Calculated properties

At the r²SCAN+rVV10 level, the (001) surface of ZnC4N6 (Pnma) (ending in N (out of C2N) over 2 C (out of C2N) and N, from the bulk band edges) shows a VBM depth below vacuum of 7.18 eV.

According to DFT (r2SCAN), a Ba3Cu2O5(112) slab (Immm) (terminated by a half layer of BaO, with Cu beneath, from the bulk band edges) has a VBM depth below vacuum of 3.72 eV.

According to DFT (r2SCAN), a Be2PN3(100) slab (Cmc2_1) (Be-terminated, with N beneath, from the bulk band edges) has a VBM depth below vacuum of 6.66 eV.

According to hybrid DFT (HSE06), an Aurivillius-phase Bi2W2O9(100) slab (Pbcn) (terminated by a half layer of O, with O and W beneath, from the bulk band edges) has a VBM depth below vacuum of 8.83 eV.

According to DFT (r2SCAN), the (20-1) surface of Cu2CdSnSeS3 (Cm) (ending in CdSnS2 over Cu2SeS, from the bulk band edges) has a VBM depth below vacuum of 5.20 eV.

At the r²SCAN+U level, a NiAu2F8(001) slab (P2_1/c) (F-terminated, with F and Au beneath, from the bulk band edges) shows a VBM depth below vacuum of 10.00 eV.

At the hybrid DFT (HSE06) level, a zinc arsenate(010) slab (P2_1/c) (terminated by a half layer of Zn, with O beneath, from the bulk band edges) shows a VBM depth below vacuum of 8.31 eV.

According to r²SCAN+U, the (10-2) surface of CaMnF5 (C2/c) (ending in F over CaMnF3, from the bulk band edges) has a VBM depth below vacuum of 6.76 eV.

According to hybrid DFT (HSE06), a tetragonal magnesium cobalt hydride(101) slab (Mg2H3-terminated, with 2 H beneath, from the bulk band edges) has a VBM depth below vacuum of 3.45 eV.

According to DFT (r2SCAN), a BaLa2CoS5(102) slab (I4/mcm) (La-terminated, with S beneath, from the bulk band edges) has a VBM depth below vacuum of 4.84 eV.

According to hybrid DFT (HSE06), an Ag2Al2Te3S(11-1) slab (C2) (Ag-terminated, with Te beneath, from the bulk band edges) has a VBM depth below vacuum of 5.93 eV.

According to DFT (r2SCAN), a GdO2(11-1) slab (C2/m) (O-terminated, with O and Gd beneath, from the bulk band edges) has a VBM depth below vacuum of 5.73 eV.

According to hybrid DFT (HSE06), a cubic scandium nitride(110) slab (terminated by a half layer of ScN, with ScN beneath, from the bulk band edges) has a VBM depth below vacuum of 4.06 eV.

At the r²SCAN+U level, the (102) surface of Ba2FeO3F (P4/nmm) (ending in half a plane of O over Fe, half a plane of Ba, O, half a plane of O and F, from the bulk band edges) shows a VBM depth below vacuum of 3.88 eV.

According to DFT (r2SCAN), a Ca6HfO8(210) slab (Fm-3m) (O-terminated, with Ca2HfO2 beneath, from the bulk band edges) has a VBM depth below vacuum of 5.39 eV.

According to r²SCAN+rVV10, a Cs2PSe5(100) slab (P-1) (Se-terminated, with Cs beneath, from the bulk band edges) has a VBM depth below vacuum of 4.93 eV.